First-principles data

orthorhombic SmNi2P2 [Fmmm], under biaxial strain of +2% in the (001) plane
functional: HSE06
theoretical band gap: 0.00 eV

Mg3BN3 [P63/m]
functional: PBEsol
isotropic aggregate V_P: 9.335 km/s
transverse elastic wave velocity in the polycrystal: 5.537 km/s
elastic Debye temperature θ_D: 844.7 K